Computed values

| Crystal | Space group | Case | Functional | Result |
|---|---|---|---|---|
| Na₃Ba₂Ir₆B₆ | I4/mmm, no. 139 | - | r2SCAN+rVV10 | bulk modulus 52 GPa |
| Ta4Mo3PtC6 | P-6m2 | rich: C | DFT-r2SCAN | surface energy of the easiest face's energetically favored termination at the upper limit of the C chemical potential 1.85 J/m²; Φ (lowest-energy face, lowest-energy termination, C-rich limit) 4.59 eV |
| GdBi18Sb5Se36 | Pm | - | DFT-HSE06 | calculated energy band gap 1.19 eV |
| Cd₂Ta₂O₇ | Fd3̄m, no. 227 | - | DFT-HSE06 | E_f -2.33 eV atom⁻¹ |
| Hf3C2S2 | R-3m | (0001) surface, slab: large | DFT-r2SCAN | DFT-r2SCAN adsorption energy of atomic hydrogen 0.15 eV |
| BaBAsO5 | P3121 | (01-12) surface | DFT-r2SCAN | surface energy per unit area 0.70 J/m² |
| Zr₂FeNiSb₂ | I4̄2d, no. 122 | - | r2SCAN+rVV10 | calculated energy band gap 0.70 eV |
| MgVO₂ | R3̄m, no. 166 | Vac_V× defect | r2SCAN+U | vacancy-induced Δμ_tot 1 μB |
| Li3Tl2Cd6InTe4Se8 | P2 | (130) surface | r2SCAN+rVV10 | surface energy per unit area 0.47 J/m² |
| Ba₄Sr₂Mg₂MnHfMo₂O₁₈ | Immm, no. 71 | - | r2SCAN+U | largest local moment 2.62 μB; net magnetization 0.00 T; lowest energy among non-FM spin configurations, referenced to FM -3.1 meV per magnetic atom |
| AgGaOS | P2₁/c, no. 14 | - | DFT-HSE06 | calculated E_g^dir 2.07 eV |
| Ba₃HfO₅ | P4/mmm, no. 123 | - | DFT-r2SCAN | self-trapping energy E_ST of a hole 0.61 eV; depth of the hole polaron level 1.56 eV |
| Nb₃TeI₇ | P3m1, no. 156 | - | r2SCAN+rVV10 | shear modulus of elasticity 18 GPa; tensile modulus 44 GPa |
| SrCu₂Ge₂ | I4/mmm, no. 139 | (1 0 3)-oriented surface, slab: large | DFT-r2SCAN | DFT-r2SCAN adsorption energy of atomic hydrogen -0.18 eV |
| VW2B4 | Immm | (110) surface | DFT-r2SCAN | surface energy per unit area 2.43 J/m² |
| K₂Hf₃Pd₉As₃P₄ | Pm, no. 6 | (1 0 1̄)-oriented surface | r2SCAN+rVV10 | surface energy per unit area 0.91 J/m² |